Computed values

initially bare Cu(100), after adsorbing 23.7 O per nm², reaction O(g) → O(surface), 1.01 nm² cell by RPBE//r2SCAN+rVV10 (remark: r2SCAN+rVV10 missed its lab check; a rebuilt layer, which a real surface needn't reach; its electronic state is in doubt; r2SCAN+rVV10's magnetism here may be an artefact) => average ΔE of reaction over the coverage range from zero to the present coverage -3.80 eV
hydroxylated (-111) surface of monoclinic HfO2 (2.3 μ1-OH and 2.3 bridging OH per nm²) with 1.5 HF per nm² adsorbed, reaction HF(g) → HF(surface, split or whole), simulation cell with a 1.31 nm² cross-section parallel to the surface by RPBE//r2SCAN+rVV10 (remark: not checked against measurements) => average ΔE of reaction over the coverage range from zero to the present coverage -1.30 eV, mean reaction energy between 0.8 nm⁻² and this coverage -1.09 eV
initially bare Si(100), with buckled dimers (p(2×2)), after adsorbing 10.2 Cl per nm², reaction 1/2 Cl2(g) → Cl(surface), 1.18 nm² cell by rev-vdW-DF2//r2SCAN+rVV10 (remark: r2SCAN+rVV10 missed its lab check on metals; a rebuilt layer, which a real surface needn't reach) => average ΔE of reaction over the coverage range from zero to the present coverage -2.18 eV, mean reaction energy between 8.5 nm⁻² and this coverage -1.73 eV
Br-covered Al(110) at a coverage of 2.2 Br atoms/nm², starting from the clean surface, reaction 1/2 Br2(g) → Br(surface), simulation cell with a 0.90 nm² cross-section parallel to the surface by r2SCAN+rVV10 (remark: this method missed its lab check) => average ΔE of reaction over the coverage range from zero to the present coverage -2.19 eV, mean reaction energy between 1.1 nm⁻² and this coverage -2.18 eV